{"compound": "Ca₂Cu₂AsSb", "space_group": "Amm2", "method": "r2SCAN meta-GGA", "volume [Å³ per atom]": 21.6}
{"compound": "SrMgIn₂", "space_group": "Fm-3m", "method": "DFT-LDA", "volume [Å³ per atom]": 25.5}
{"compound": "Cu2Ag", "space_group": "P-3m1", "method": "PET-OMAD-S (machine-learned potential)", "volume [Å³ per atom]": 13.2}
{"compound": "orthorhombic copper germanide", "system": "+3% biaxial strain parallel to (010)", "method": "GGA-PBEsol", "volume [Å³ per atom]": 12.6}
{"compound": "Pb₅CdS₅Se", "space_group": "P3m1", "system": "uniaxial strain ε = +1% along [0001]", "method": "r2SCAN meta-GGA", "volume [Å³ per atom]": 26.1}
{"compound": "V₃Mn₆AlGa₂", "space_group": "Immm", "method": "r2SCAN meta-GGA", "remark": "doubtful", "volume [Å³ per atom]": 13.9}
{"compound": "CsKS2", "space_group": "Imm2", "method": "SevenNet-0 (machine-learned potential)", "volume [Å³ per atom]": 40.5}
{"compound": "La₂RhCuC", "space_group": "P4/mmm", "method": "HSE06 hybrid DFT", "volume [Å³ per atom]": 21.7}
{"compound": "Sr₂IrZn", "space_group": "Cm", "method": "r2SCAN meta-GGA", "volume [Å³ per atom]": 32.7}
{"compound": "Ni₃SnN", "space_group": "Pm-3m", "system": "-3% biaxial strain parallel to (111)", "method": "LAK", "volume [Å³ per atom]": 12.0}
{"compound": "Au₂SnSb₂", "space_group": "C2/m", "method": "GGA-PBEsol", "volume [Å³ per atom]": 23.5}
{"compound": "BaPtInSn₂", "space_group": "Imm2", "system": "+0.8% biaxial strain parallel to (001)", "method": "rev-vdW-DF2", "volume [Å³ per atom]": 28.5}